1. ScAlGa (Cmcm): r2SCAN-L enthalpy of formation -0.52 eV atom⁻¹
2. Sc₇Ti (P-6m2): PBEsol+DMFT largest local d moment surviving at long times in the paramagnet 0.545 μ_B, maximum short-time (τ = 0) d-shell moment 1.780 μ_B, quasiparticle mass enhancement 1/Z 1.090
3. ordered Ga₀.₈Al₀.₂N (R3m): DFT-PBEsol enthalpy of formation -0.75 eV atom⁻¹
4. ScPt₂In (P6₃/mmc): WC DOS near E_F (about ±0.2 eV) 0.602 states/eV per atom